Simulation summary

ωB97X-D3(BJ) predicts that the gas-phase addition WO2Cl2 + SiH4 → WO(SiH3)(OH)Cl2 has a Hirshfeld charge on the W in the product of 0.64 e.

r2SCAN meta-GGA predicts that an In atom (bonded to 5 O; 3.88 Å from the defect) at an O vacancy (charge 0; the missing O was bonded to 1 In, 1 Ga and 2 Zn; nearest metals Zn at 1.6 Å, Ga at 1.8 Å, Zn at 1.8 Å, In at 2.9 Å and Zn at 3.4 Å) in a-In–Ga–Zn–O with cation ratio In:Ga:Zn = 2:1:2 (remark: such values missed their lab check, which had only other elements; a learned potential made the glass) has a quadrupole coupling C_Q of ¹¹⁵In of 207 MHz and a field-gradient asymmetry η of 0.63.